First-principles data

Formula, System, Theory, Remark, Activation energy [eV]
clean Si(001)-2×1 at an in-plane strain of −1.5%, "reaction In (second layer) + Si (top layer) → In (top layer) + Si (second layer) (direct exchange between the top two layers; the two bonded atoms swap places directly, with no adatom or vacancy to help), 2.29 nm² cell", RPBE//r2SCAN+rVV10, not checked against measurements; the surface rearranged as it relaxed, 0.53